Q: What does r2SCAN give for tetragonal intermetallic Sr4Mg3Ga (P4/mmm)?
A: The imaginary part of the interband dielectric function at 3 eV is 5.2 and the imaginary part of the interband dielectric function at 5 eV is 1.9.

Q: What does r2SCAN give for tetragonal ordered SrMg0.8Zn0.2 (P4/mmm)?
A: The nearest-neighbour Sr–Zn distance is 3.43 Å and the nearest-neighbour Sr–Mg distance is 3.61 Å.

Task: estimate the r2SCAN result for Pt5Zn (C2/m).
Answer: Zn-site Vzz -3.17 ×10²¹ V/m², Zn-site field-gradient asymmetry parameter 0.59, absolute value of the nuclear quadrupole coupling constant of zinc 9.35 MHz and frequency of the uppermost Zn NQR line 2.65 MHz

Q: What does r2SCAN+rVV10 give for triclinic C24H32Cl12N6O2Pd3 (P-1)?
A: The average partial charge on nitrogen by Bader partitioning is -1.29 e, the average partial charge on hydrogen by Bader partitioning is 0.28 e, the average partial charge on palladium by Bader partitioning is 0.65 e, the average partial charge on carbon by Bader partitioning is 0.24 e, the average partial charge on oxygen by Bader partitioning is -1.19 e and the average partial charge on chlorine by Bader partitioning is -0.56 e.

Task: estimate the r2SCAN+rVV10 result for Rb3HoSb2Te6 (C2/m).
Answer: electron density-of-states effective mass 0.77 mₑ, NC (300 K) 1.7e+19 cm⁻³, energy distance from the lowest conduction band to the next 0.36 eV, valence-band hole effective mass 0.64 mₑ, hole DOS mass mdh 3.9 mₑ and NV (300 K) 1.9e+20 cm⁻³

Q: What does r2SCAN give for orthorhombic intermetallic ScNi5Zn7 (Imm2)?
A: The ρ × λ (worst axis) is 22.2 ×10⁻¹⁶ Ω m².

Task: estimate the r2SCAN result for orthorhombic Sr2Rh3Ge2 (strontium rhodium germanide) (Pmma).
Answer: Rh 4d PDOS per atom integrated over occupied states 8.6, Rh 4d-band center vs. EF (occupied states) -2.26 eV, Ge 4s PDOS per atom integrated over occupied states 1.5, Ge 4s-band center vs. EF (occupied states) -8.94 eV, Ge 4p PDOS per atom integrated over occupied states 3.1 and Ge 4p-band center vs. EF (occupied states) -3.07 eV

Q: What does r2SCAN+rVV10 give for BaCaAuTe3 (Cmcm)?
A: The nearest-neighbour Au–Te distance is 2.75 Å, the nearest-neighbour Ca–Te distance is 3.10 Å and the nearest-neighbour Ba–Te distance is 3.49 Å.

Task: estimate the r2SCAN result for tetragonal CoNiSi4 (cobalt nickel silicide) (P4/mmm).
Answer: ε′(633 nm) 7.0 and ε2 at 633 nm 6.8

Q: What does r2SCAN give for hexagonal intermetallic BaPdPtAu3 (P-6m2)?
A: The elastic stiffness C11 is 147 GPa, the elastic stiffness C12 is 81.9 GPa, the elastic stiffness C13 is 91.6 GPa, the elastic stiffness C33 is 214 GPa and the elastic stiffness C44 is 47.6 GPa.

Q: What does r2SCAN give for orthorhombic intermetallic V6CrNi (Cmmm)?
A: The imaginary part of the interband dielectric function at 0.5 eV is 144, the imaginary part of the interband dielectric function at 0.75 eV is 103, the imaginary part of the interband dielectric function at 1 eV is 62, the imaginary part of the interband dielectric function at 1.25 eV is 44, the imaginary part of the interband dielectric function at 1.5 eV is 35 and the imaginary part of the interband dielectric function at 2 eV is 28.

Task: estimate the r2SCAN result for trigonal SrV2O6 (strontium metavanadate) (P-31m).
Answer: splitting of the top two valence bands 0.00 eV

Task: estimate the r2SCAN result for Rh3Zn2Ga (P4/mmm).
Answer: Rh 4d PDOS per atom integrated over occupied states 8.6, Rh 4d-band center vs. EF (occupied states) -2.21 eV, Zn 3d PDOS per atom integrated over occupied states 10, Zn 3d-band center vs. EF (occupied states) -6.82 eV, Ga 4s PDOS per atom integrated over occupied states 1.0 and Ga 4s-band center vs. EF (occupied states) -7.46 eV

Task: estimate the r2SCAN result for rhombohedral Na3 Pu3 S8 Te1 (R-3m).
Answer: volume 25.1 Å³/atom

Q: What does r2SCAN give for PuRuAsH2 (Cmcm)?
A: The volume-specific absorption cross-section σ_abs/V of a small sphere in H₂O (400–700 nm) is 17 μm²/μm³ and the volume-specific absorption cross-section σ_abs/V of a small sphere in H₂O (700–1350 nm) is 5.7 μm²/μm³.

Task: estimate the r2SCAN result for hexagonal Nd3MnAlS7 (neodymium manganese aluminum sulfide) (P63).
Answer: Nd 5d PDOS per atom integrated over occupied states 1.8, Mn 3d PDOS per atom integrated over occupied states 5.3, Mn 3d-band center vs. VBM (occupied states) -2.68 eV, Al 3p PDOS per atom integrated over occupied states 1.6, S 3p PDOS per atom integrated over occupied states 4.8 and S 3p-band center vs. VBM (occupied states) -2.65 eV